Calculations on As2K3Mn2Sb2 [P4mm, No. 99] with PBE yield a density of 3.47 g/cm³, an energy above competing phases of 115 meV/atom, a cohesive energy of 2.70 eV/atom and a states at Fermi level of 0.64 per eV per atom.

With r2SCAN, we obtain for Na3Pt4Ge4 [I-43m] a density of 8.51 g/cm³, a cohesive energy of 4.31 eV/atom and a states at Fermi level of 0.26 per eV per atom.

In the lab, V2O5 (orthorhombic, Pmmn) shows a density of 3.35 g/cm³ (theoretical density). Calculations on V2O5 (divanadium pentoxide) [I213, No. 199] with r2SCAN+U yield a density of 1.48 g/cm³ and an energy above competing phases of 74 meV/atom.

With r2SCAN, we obtain for Mn2Th3Ge2O4 [I4/mmm] a density of 9.10 g/cm³, an energy above competing phases of -8 meV/atom, a cohesive energy of 6.49 eV/atom and a states at Fermi level of 0.02 per eV per atom.

Calculations on Au3Ga2Mg [P-3m1, No. 164] with PBE yield a density of 11.69 g/cm³, an energy above competing phases of 77 meV/atom, a cohesive energy of 2.94 eV/atom and a states at Fermi level of 0.28 per eV per atom.

Calculations on Bi2Ce6Co [P21/c, No. 14] with r2SCAN yield a density of 7.52 g/cm³, a cohesive energy of 4.17 eV/atom and a states at Fermi level of 0.83 per eV per atom.

With PBE, we obtain for Nb3Mo3Rh2 [R32] a density of 9.83 g/cm³, an energy above competing phases of 74 meV/atom, a cohesive energy of 6.58 eV/atom and a states at Fermi level of 1.28 per eV per atom.

Experiment gives CaF4Pd (KBrF4 type, I4/mcm) a density of 4.59 g/cm³ (pycnometry). With r2SCAN+rVV10, we obtain for CaF4Pd [I4/mcm, No. 140] (nonmagnetic calculation) a density of 4.66 g/cm³ and a cohesive energy of 4.55 eV/atom.

With r2SCAN+rVV10, we obtain for CdV2O5Cl2 [P21/m] a density of 3.80 g/cm³, a cohesive energy of 4.95 eV/atom and a states at Fermi level of 0.08 per eV per atom.

With r2SCAN+rVV10, we obtain for Ga2SrTe4 [I-4, No. 82] a density of 5.15 g/cm³ and a cohesive energy of 3.39 eV/atom.

Experimentally, Ag2Se (P212121) has a density of 8 g/cm³ and a cohesive energy of 2.91 eV per atom (heats of formation). Calculations on Ag2Se (disilver selenide) [R32, No. 155] with PBE yield a density of 4.45 g/cm³, an energy above competing phases of 97 meV/atom and a cohesive energy of 2.55 eV/atom.

With r2SCAN+rVV10, we obtain for AgIn5Se8 [P-42m, No. 111] a density of 5.52 g/cm³, an energy above competing phases of 6 meV/atom and a cohesive energy of 3.34 eV/atom.

With r2SCAN, we obtain for GeMnZn [P4/nmm, No. 129] a density of 6.86 g/cm³, an energy above competing phases of 39 meV/atom, a cohesive energy of 2.93 eV/atom and a states at Fermi level of 0.48 per eV per atom.

With PBEsol, we obtain for LiS8V4 [P63/mmc, No. 194] a density of 3.60 g/cm³ and a states at Fermi level of 0.56 per eV per atom.

Calculations on Li4O6OsRh [C2/m, No. 12] with r2SCAN yield a density of 6.51 g/cm³, an energy above competing phases of 23 meV/atom and a cohesive energy of 4.73 eV/atom.

Calculations on F12Fe3K4 [R-3m, No. 166] with r2SCAN+U yield a density of 3.44 g/cm³ and an energy above competing phases of -6 meV/atom.

With r2SCAN+rVV10, we obtain for LuCr3Se6 [R-3] a density of 6.12 g/cm³, an energy above competing phases of 36 meV/atom and a cohesive energy of 4.32 eV/atom.

Calculations on La2MgTm [P4/mmm, No. 123] with PBE yield a density of 6.02 g/cm³ and a states at Fermi level of 1.29 per eV per atom.

Calculations on CsCuF6 [R-3m, No. 166] with r2SCAN yield a density of 3.76 g/cm³, an energy above competing phases of 25 meV/atom and a cohesive energy of 2.88 eV/atom.

With r2SCAN, we obtain for BaSb2O4 [C2/c] a density of 5.69 g/cm³, an energy above competing phases of 80 meV/atom and a cohesive energy of 4.55 eV/atom.

With r2SCAN, we obtain for K2NaO6Os [Imm2, No. 44] a density of 4.45 g/cm³, an energy above competing phases of 45 meV/atom and a cohesive energy of 4.21 eV/atom.

Calculations on DyRh4Tl3 [Im-3m, No. 229] with r2SCAN yield a density of 13.77 g/cm³, an energy above competing phases of 42 meV/atom and a states at Fermi level of 0.57 per eV per atom.

Calculations on CoFe3Li3O8 [P1, No. 1] with r2SCAN+U yield a density of 3.50 g/cm³ and an energy above competing phases of 112 meV/atom.

With r2SCAN+rVV10, we obtain for P5Te [C2/m, No. 12] a density of 3.47 g/cm³, an energy above competing phases of 127 meV/atom, a cohesive energy of 3.25 eV/atom and a states at Fermi level of 0.08 per eV per atom.

With r2SCAN+rVV10, we obtain for Pt2S3Tl [P-3m1, No. 164] a density of 8.98 g/cm³, an energy above competing phases of -34 meV/atom and a cohesive energy of 4.50 eV/atom.

With r2SCAN+rVV10, we obtain for Sr(OH)2 [Imm2] a density of 3.59 g/cm³, an energy above competing phases of 154 meV/atom and a cohesive energy of 4.32 eV/atom.

Calculations on GaGeMn2Ni4 [P4/mmm, No. 123] with r2SCAN yield a density of 8.42 g/cm³, an energy above competing phases of 11 meV/atom, a cohesive energy of 4.31 eV/atom and a states at Fermi level of 0.50 per eV per atom.

Calculations on LiV(PO4)F [P-1] with r2SCAN yield a density of 3.28 g/cm³, an energy above competing phases of -13 meV/atom and a cohesive energy of 5.45 eV/atom.

Calculations on Mg5P4Sr [P-3m1, No. 164] with LAK yield a density of 2.60 g/cm³ and an energy above competing phases of 43 meV/atom.

Calculations on SrCu2Ge2 [P4/nmm] with r2SCAN yield a density of 6.49 g/cm³, a cohesive energy of 3.83 eV/atom and a states at Fermi level of 0.39 per eV per atom.

With r2SCAN+U, we obtain for Cs2Ga2O13U3 [R-3m, No. 166] a density of 6.15 g/cm³.

Calculations on SrZn2N2 [P-3m1] with r2SCAN yield a density of 6.10 g/cm³, an energy above competing phases of -24 meV/atom and a cohesive energy of 3.29 eV/atom.